First-principles data

Formula	Symmetry	Case	measured	Functional	Remark	Result
C₆H₃Cl₃	C2/c	-	-	HSEsol	-	calculated band gap 4.8 eV
LiCuSe	P6₃/mmc	-	-	LDA	-	energy of formation -0.6 eV/atom
Na₂BaSrB₂O₆	C2/m	C2/m ordered phase, 60% dissimilar pairs	-	r2SCAN	-	energy relative to the Cm order -2.463 meV/atom
In₂GaAlP₄	R3m	biaxially strained by -1.6% in the (0001) plane	-	LAK	-	hole mass (harmonic mean over directions) 0.323 m_e
CrAu₃	Pm3̄m	biaxially strained by +1% in the (001) plane	-	r2SCAN	-	volume 17 Å³/atom
pyrite-type PbO₂	-	+3% uniaxial deformation along [111], cell otherwise fixed	-	LDA	-	energy relative to the unstrained cell 8.197 meV/atom; uniaxial stress, positive in tension 7.240 GPa
MgLaNi₂Ga₂	P3̄m1	-	-	SevenNet-l3i5 (machine-learned potential)	-	lowest optical phonon at the zone centre (negative if imaginary) 82.39 cm⁻¹
Co2AgPd	P21/m	-	-	HSE06	-	density of states within about 0.2 eV of the Fermi level 0.281 states/eV per atom; spin polarisation near the Fermi level -30.79 %; largest spin moment on one atom 2.219 μB
Ti₂PtSiGe	Cmmm	-	-	HSE06	doubtful: it includes the strain energy of another functional's geometry	energy relative to the Pmc21 order 5.282 meV/atom
C₄H₆N₄O₃Se₂	P1̄	biaxially strained by -1.6% in the (100) plane	-	PBEsol+D3	-	calculated band gap 3.2 eV
Y3ZnGa2	I4/mmm	I4/mmm order with 56% unlike pairs	-	r2SCAN	-	density of states within about 0.4 eV of the Fermi level 0.520 states/eV per atom; energy relative to the P4/mmm order -5.316 meV/atom
ZrZnInAl	Pmmm	-	-	PET-OMat-S (machine-learned potential)	-	volume 19 Å³/atom
SrLi6Zn4	P-6m2	on the lattice of SrMg6Zn4	-	LDA	-	calculated band gap 0.0 eV
Zr2VCo2Cu	P1	-	-	r2SCAN	-	volume 15 Å³/atom
C15 UIr₂	-	-	-	PET-OMat-S (machine-learned potential)	-	lowest optical phonon at the zone centre (negative if imaginary) 16.70 cm⁻¹
FePtNi₄	Cmmm	-	-	OFR2	-	net moment 1.0 μB/atom
HP2-SiS2	P21/c	-	-	PBEsol	-	mean electron mass 0.85 m_e
Sn₃S₂Se₄	P3̄m1	P3̄m1 ordered phase, 17% dissimilar pairs	-	r2SCAN+D3(BJ)	-	density 5.400 g/cm³; mean distance to the nearest neighbour 2.655 Å; lattice constant a 3.771 Å; lattice constant c 18.38 Å
K2GeClBr5	I4mm	-	-	HSE06	-	volume 32 Å³/atom
LaMnO₃	Pm3̄m	-	LaMnO3 (orthorhombic, Pnma): ordered moment = 3.7 μB (for Mn, 4.2 K)	WC	-	density of states within about 0.2 eV of the Fermi level 0.227 states/eV per atom; spin polarisation near the Fermi level -26.86 %; largest spin moment on one atom 3.167 μB
Hf₂GaC	R3m	-	-	SCAN+rVV10	-	volume 16 Å³/atom
GaBPAs	R3m	biaxially strained by +2.4% in the (0001) plane	-	LDA	-	lowest optical phonon at the zone centre (negative if imaginary) 97.29 cm⁻¹
C₁₈H₄Cl₄N₄S₄	P1̄	2 GPa	-	r2SCAN+D3(BJ)	doubtful: the cell isn't fully relaxed	mean electron mass 1.24 m_e
RbCdInI₄Br₂	C2	-	-	r2SCAN	-	volume 43 Å³/atom
Fe₂C	I4/mcm	12 GPa	-	PBEsol+DMFT	-	largest lasting moment of a d shell in the paramagnet 0.682 μB; largest instantaneous moment of a d shell 1.870 μB; mass enhancement of the quasiparticles 1.929
Ba₂La₂O₅	P4/mmm	in the unit cell of Ba₂Y₂O₅	-	HSE06	-	calculated smallest direct gap 3.107 eV
NbCo₄Al₃	I4/mmm	biaxially strained by +2% in the (001) plane	-	PBEsol	-	density of states within about 0.2 eV of the Fermi level 0.483 states/eV per atom; spin polarisation near the Fermi level 47.69 %; largest spin moment on one atom 0.561 μB; energy relative to the unstrained cell 8.490 meV/atom; mean in-plane stress, positive in tension 5.582 GPa
Zn₂HgSe₂Te	Cm	in the unit cell of Cd₂HgSe₂Te	-	HSE06	-	mean distance to the nearest neighbour 2.654 Å; mean distance from the Zn site to its 4 nearest neighbours 2.675 Å
MgCdSeTe	R3m	biaxially strained by +1% in the (101̄0) plane	-	GW (G0W0@r2SCAN)	-	calculated band gap 2.1 eV
NpS	Pm3̄m	-	-	MACE-MPA-0 (machine-learned potential)	-	volume 20 Å³/atom
Hf2V6SiGe3	C2	on the lattice of Hf2Ta6SiGe3	-	PBEsol	-	density of states within about 0.4 eV of the Fermi level 1.040 states/eV per atom
C₄H₉NO₃	P2₁2₁2₁	-	-	LDA	-	calculated band gap 5.1 eV